methylated amorphous SiO2 (a model of SiOCH), with 2.8 Si-CH3 and 1.4 OH per nm², reaction O-H* + Ru(tmm)(CO)3 → O-Ru(CO)3(tmm·H)* (Ru(tmm)(CO)3 = tricarbonyl(trimethylenemethane)ruthenium) at a full inhibitor layer of octylphosphonic acid (bound by OctPO3H2 + OH* → PC8H18O3* + H2O; 0.7 per nm²), 1.45 nm² cell, gas at 10 Pa | transition-state theory on HSE06-D3(BJ)//r2SCAN+rVV10 (remark: not checked against measurements; one patch of a glass that a learned potential made; the product can fall back, so it assumes a further step that takes 1 s; the slab may have a lower form; with estimated vibrations) | log10 of the net turnover frequency in s⁻¹ at 150 °C, neglecting competing reactions: -27.0 | log10 of the net turnover frequency in s⁻¹ at 250 °C, neglecting competing reactions: -24.5 | log10 of the net turnover frequency in s⁻¹ at 350 °C, neglecting competing reactions: -22.8